Calculated properties

1. amorphous SiO2 with 4.1 F per nm², ligand transfer F* + CCl4 → Cl* + CFCl3, which hands Cl to a top Si atom (originally bonded to 3 O and 1 F), 1.45 nm² cell: HSE06-D3(BJ)//r2SCAN+rVV10 with a CCSD(T) cluster correction (remark: not checked against measurements; one patch of a glass that a learned potential made; the surface is metastable, as it has a lower form) adsorption energy before reaction (negative if bound) -0.55 eV, reaction energy (from the separated reactants to the separated products) 0.46 eV, reaction energy (from the separated reactants to the adsorbed products, before desorption) 0.28 eV, desorption energy of the gaseous product 0.19 eV
2. 4H-SiC(0001) with a single hydrogen atom chemisorbed on each first-layer Si atom, etch step (*C)Si(OH)3 + H2O(g) → *CH + Si(OH)4(g) (H2O breaking the last Si-C back bond; once the site has reacted with 2 H2O), 0.98 nm² surface cell: rev-vdW-DF2//r2SCAN+rVV10 (remark: not checked against measurements; on the hexagonally stacked one of this polytype's two terraces) adsorption energy before reaction (negative if bound) -0.54 eV
3. dimer-reconstructed Si(100)-(2×1) surface with each dimer atom capped by one Br, etch step (*Si)2(*SiBr)SiBr + F(g) → (*Si)2SiBrF + *SiBr• (F• breaking the Si-Si dimer bond), 1.18 nm² surface cell: r2SCAN+rVV10 (remark: not checked against measurements) adsorption energy before reaction (negative if bound) -0.84 eV, reaction energy (from the separated reactants to the product, at the best site found) -3.66 eV
4. hydroxylated (-111) surface of monoclinic HfO2, bearing 2.3 terminal and 2.3 bridging OH groups per square nanometre, reaction O-H* + ZrCl4 → O-ZrCl3* + HCl (first ligand exchange), 1.31 nm² surface cell: ωB97M-V//r2SCAN+rVV10 (remark: not checked against measurements; other bonds change too) adsorption energy before reaction (negative if bound) -3.22 eV
5. Ge(111), with one H on each top Ge atom, reaction Ge-H* + SiH3(NiPr2) → Ge-SiH3* + HNiPr2 (ligand exchange on a hydrogen-ended surface), 1.25 nm² cell: rev-vdW-DF2//r2SCAN+rVV10 (remark: not checked against measurements) adsorption energy before reaction (negative if bound) -0.39 eV, reaction energy (from the separated reactants to the separated products) -0.18 eV, reaction energy (from the separated reactants to the adsorbed products, before desorption) -0.32 eV, desorption energy of the gaseous product 0.14 eV
6. H-covered Ge(001)-2×1, reaction Si2H6(g) + H* → SiH3* + SiH4(g) (exchange with a surface group; the molecule's Si atom gives one of its own H atoms to the leaving group, and takes the surface's) at a surface Sn atom next to Ge, 2.56 nm² cell: ωB97M-V//r2SCAN+rVV10 with a CCSD(T) cluster correction (remark: not checked against measurements) adsorption energy before reaction (negative if bound) -0.46 eV, reaction energy (from the separated reactants to the separated products) -0.52 eV, reaction energy (from the separated reactants to the adsorbed products, before desorption) -0.75 eV, desorption energy of the gaseous product 0.23 eV
7. (0001) face of β-Si3N4 bearing 6.0 NH2 and 6.0 NH per 100 Å², reaction N-H* + B(NMe2)3 → N-B(NMe2)2* + HNMe2 (first ligand exchange), 1.50 nm² supercell: r2SCAN+rVV10 (remark: not checked against measurements) adsorption energy before reaction (negative if bound) -0.80 eV, reaction energy (from the separated reactants to the separated products) -0.05 eV, reaction energy (from the separated reactants to the adsorbed products, before desorption) -0.42 eV, desorption energy of the gaseous product 0.37 eV
8. α-Al2O3(0001) slab with a fluorinated surface holding 10.2 F per nm², ligand transfer F* + Ga(CH3)3 → CH3* + GaF(CH3)2, which hands CH3 to a top Al atom (originally bonded to 2 O and 2 F), 1.37 nm² surface cell: r2SCAN+rVV10 (remark: not checked against measurements; a ligand has nearly transferred in the adsorbed state; the starting site has a lower form) adsorption energy before reaction (negative if bound) -1.06 eV
9. α-AlF3(01-12) at its sixfold site, ligand transfer F* + Ga(CH3)3 → CH3* + GaF(CH3)2, which hands CH3 to a top Al atom (originally bonded to 6 F), 1.92 nm² cell: HSE06-D3(BJ)//r2SCAN+rVV10 (remark: not checked against measurements) adsorption energy before reaction (negative if bound) -1.35 eV, reaction energy (from the separated reactants to the separated products) 0.72 eV, reaction energy (from the separated reactants to the adsorbed products, before desorption) -1.48 eV, desorption energy of the gaseous product 2.20 eV
10. adsorbate-free GaN(10-10), reaction Al(CH3)3(g) → Al(CH3)2* + CH3* (dissociative adsorption; Al(CH3)2 goes to the N atom and CH3 to the Ga atom) at two top atoms that face each other across a trough (bare Ga and bare N), 1.32 nm² surface cell: rev-vdW-DF2//r2SCAN+rVV10 (remark: not checked against measurements) adsorption energy before reaction (negative if bound) -1.80 eV, reaction energy (from the separated reactants to the product) -2.14 eV